Simulation summary

[rev-vdW-DF2] dissociation of adsorbed H2O into adsorbed OH and H on F-precovered Ir(211) (14.6 F atoms per nm²), 1.09 nm² cell (remark: the layer has a lower arrangement that the search missed; the barrier may be too high, as the path starts above the reactants' lowest state; the layer rearranges into a higher form than its reference, and a lower one may exist): O-H distance in the transition state (breaking bond) = 1.61 Å, magnitude of the transition state's imaginary frequency (rigid slab) = 718 cm-1, net Bader charge on the adsorbate in the transition state = -0.10 e, zero-point correction to the forward barrier = -0.19 eV